Calculated properties

We ran r²SCAN on La4Ir2Sn3Ge2 (C2/m) and found that its mean La Bader volume is 24.3 Å3, its mean Ir Bader volume is 23.3 Å3, its mean Sn Bader volume is 32.9 Å3 and its mean Ge Bader volume is 20.2 Å3.

When GeSi2As4 (No. 121) is calculated with r²SCAN, the mean Ge Bader volume is 19.3 Å3, the mean Si Bader volume is 15.3 Å3 and the mean As Bader volume is 26.6 Å3.

We ran r²SCAN on Sc2Co12P7 (No. 174) and found that its mean Sc Bader volume is 9.9 Å3, its mean Co Bader volume is 10.2 Å3 and its mean P Bader volume is 13.6 Å3.

When PaOI3 (C2/m) is calculated with r2SCAN+rVV10, the mean Pa Bader volume is 18.4 Å3, the mean O Bader volume is 12.9 Å3 and the mean I Bader volume is 47.0 Å3.

We ran r²SCAN on CoPt2Zn (No. 47) and found that its mean Co Bader volume is 10.1 Å3, its mean Pt Bader volume is 17.7 Å3 and its mean Zn Bader volume is 10.1 Å3.

We ran r²SCAN on Na2LiP (No. 194) and found that its mean Na Bader volume is 10.4 Å3, its mean Li Bader volume is 4.3 Å3 and its mean P Bader volume is 54.8 Å3.

When Na3NdPm2S6 (No. 12) is calculated with r²SCAN, the mean Na Bader volume is 9.6 Å3, the mean Nd Bader volume is 18.9 Å3, the mean Pm Bader volume is 18.3 Å3 and the mean S Bader volume is 34.3 Å3.

We ran r2SCAN+U on CoAm2O4 (P-1) and found that its mean Co Bader volume is 8.0 Å3, its mean Am Bader volume is 18.0 Å3 and its mean O Bader volume is 12.0 Å3.

We ran r²SCAN on TaCoNi4 (F-43m) and found that its mean Ta Bader volume is 13.3 Å3, its mean Co Bader volume is 12.0 Å3 and its mean Ni Bader volume is 11.2 Å3.

We ran r2SCAN+rVV10 on CrTeSe4 (C2/m) and found that its mean Cr Bader volume is 10.7 Å3, its mean Te Bader volume is 20.8 Å3 and its mean Se Bader volume is 28.5 Å3.

We ran r2SCAN+rVV10 on C14H18Ag2Br4N2 (No. 14) and found that its mean Ag Bader volume is 22.2 Å3, its mean C Bader volume is 10.3 Å3, its mean N Bader volume is 10.8 Å3, its mean H Bader volume is 6.0 Å3 and its mean Br Bader volume is 37.6 Å3.

We ran r2SCAN+U on NiTi3V2(PO4)6 (R3) and found that its mean Ni Bader volume is 8.5 Å3, its mean Ti Bader volume is 6.8 Å3, its mean V Bader volume is 11.7 Å3, its mean P Bader volume is 2.8 Å3 and its mean O Bader volume is 15.1 Å3.

When Y10Sn4C3 (No. 139) is calculated with r²SCAN, the mean Y Bader volume is 17.1 Å3, the mean Sn Bader volume is 47.1 Å3 and the mean C Bader volume is 18.9 Å3.

When Co5Si (No. 123) is calculated with r²SCAN, the mean Co Bader volume is 11.0 Å3 and the mean Si Bader volume is 9.4 Å3.

We ran r²SCAN on Y8Mg (No. 69) and found that its mean Y Bader volume is 31.5 Å3 and its mean Mg Bader volume is 34.5 Å3.

When DyBiBr6 (C2) is calculated with r2SCAN+rVV10, the mean Dy Bader volume is 15.9 Å3, the mean Bi Bader volume is 21.7 Å3 and the mean Br Bader volume is 39.4 Å3.

We ran r2SCAN+rVV10 on Tl4Y3BiS8 (R-3m) and found that its mean Tl Bader volume is 29.5 Å3, its mean Y Bader volume is 14.6 Å3, its mean Bi Bader volume is 21.5 Å3 and its mean S Bader volume is 29.2 Å3.

When SrCa3Hf4O12 (No. 6) is calculated with r²SCAN, the mean Sr Bader volume is 15.6 Å3, the mean Ca Bader volume is 11.9 Å3, the mean Hf Bader volume is 9.8 Å3 and the mean O Bader volume is 14.0 Å3.

We ran r2SCAN+rVV10 on Fr2LiPS4 (No. 70) and found that its mean Fr Bader volume is 43.7 Å3, its mean Li Bader volume is 3.4 Å3, its mean P Bader volume is 10.2 Å3 and its mean S Bader volume is 35.3 Å3.

When Pd5GeP (No. 123) is calculated with r²SCAN, the mean Pd Bader volume is 15.5 Å3, the mean Ge Bader volume is 14.2 Å3 and the mean P Bader volume is 12.3 Å3.

We ran r²SCAN on Mg3HfPt4 (No. 51) and found that its mean Mg Bader volume is 5.2 Å3, its mean Hf Bader volume is 12.5 Å3 and its mean Pt Bader volume is 25.4 Å3.

When Tl3Sr2USe6 (C2/m) is calculated with r2SCAN+rVV10, the mean Tl Bader volume is 31.9 Å3, the mean Sr Bader volume is 19.6 Å3, the mean U Bader volume is 19.9 Å3 and the mean Se Bader volume is 35.7 Å3.

We ran r²SCAN on Sr2Sc2Ge2O (No. 139) and found that its mean Sr Bader volume is 20.9 Å3, its mean Sc Bader volume is 11.3 Å3, its mean Ge Bader volume is 40.1 Å3 and its mean O Bader volume is 13.6 Å3.

We ran r2SCAN+rVV10 on LiBrO4·3H2O (No. 186) and found that its mean Li Bader volume is 3.0 Å3, its mean H Bader volume is 1.9 Å3, its mean Br Bader volume is 9.5 Å3 and its mean O Bader volume is 16.1 Å3.

When SrLa4Al4TiO15 (No. 65) is calculated with r²SCAN, the mean Sr Bader volume is 15.0 Å3, the mean La Bader volume is 16.7 Å3, the mean Al Bader volume is 3.1 Å3, the mean Ti Bader volume is 6.4 Å3 and the mean O Bader volume is 11.8 Å3.

When Au3In2Ge (No. 36) is calculated with r²SCAN, the mean Au Bader volume is 23.9 Å3, the mean In Bader volume is 18.9 Å3 and the mean Ge Bader volume is 16.5 Å3.

We ran r2SCAN+rVV10 on C12H8Br2CuN4Se2 (No. 2) and found that its mean Cu Bader volume is 12.9 Å3, its mean C Bader volume is 10.4 Å3, its mean N Bader volume is 13.7 Å3, its mean H Bader volume is 6.4 Å3, its mean Se Bader volume is 22.7 Å3 and its mean Br Bader volume is 36.3 Å3.

When CsThTe2Br (No. 11) is calculated with r2SCAN+rVV10, the mean Cs Bader volume is 39.7 Å3, the mean Th Bader volume is 23.8 Å3, the mean Te Bader volume is 50.6 Å3 and the mean Br Bader volume is 43.2 Å3.

We ran r²SCAN on ScHf5C6 (No. 12) and found that its mean Sc Bader volume is 9.0 Å3, its mean Hf Bader volume is 11.2 Å3 and its mean C Bader volume is 14.2 Å3.

When BaYInO4 (P21/c) is calculated with r²SCAN, the mean Ba Bader volume is 23.7 Å3, the mean Y Bader volume is 13.0 Å3, the mean In Bader volume is 11.4 Å3 and the mean O Bader volume is 14.8 Å3.

When ZrTi3Ni12 (No. 123) is calculated with r²SCAN, the mean Zr Bader volume is 11.8 Å3, the mean Ti Bader volume is 8.9 Å3 and the mean Ni Bader volume is 12.5 Å3.

We ran r²SCAN on Ti3NbPt12 (No. 123) and found that its mean Ti Bader volume is 8.9 Å3, its mean Nb Bader volume is 11.6 Å3 and its mean Pt Bader volume is 17.1 Å3.